Simulation summary

O interstitial at the a-SiO2/a-InGaZnO4 interface, structural model 2, 0.4 Å into the amorphous SiO2 from interface 2, bonded to 2 O at charge +2, bonded to 1 Si + 2 Zn at charge -2 by hybrid DFT (HSE06) (remark: one site in one model; this method missed its lab check; includes rebonding) → vertical level above valence band of amorphous InGaZnO4 (charge +1 to 0) 3.14 eV, relaxation energy after the vertical transition (charge +1 to 0) 1.85 eV, vertical level above valence band of amorphous InGaZnO4 (charge 0 to +1) 0.11 eV, relaxation energy after the vertical transition (charge 0 to +1) 1.18 eV, mass-weighted displacement ΔQ between the charge states (+1/0) 5.6 amu^½ Å
Zn_Al near the a-Al2O3/a-InGaZnO4 interface, 0.4 Å into the amorphous Al2O3 from interface 2, at a site bonded to 4 O by hybrid DFT (HSE06) (remark: one site in one model; a metastable level; not converged with the cell's size; this method missed its lab check; includes rebonding) → vertical level above valence band of amorphous InGaZnO4 (charge 0 to -1) 3.11 eV, relaxation energy after the vertical transition (charge 0 to -1) 1.97 eV, mass-weighted displacement ΔQ between the charge states (0/-1) 15.9 amu^½ Å